According to r²SCAN, the Σ87 (11 -7 2)[11-2] symmetric tilt grain boundary in bcc W has a minimum W-W internuclear distance of 2.43 angstrom.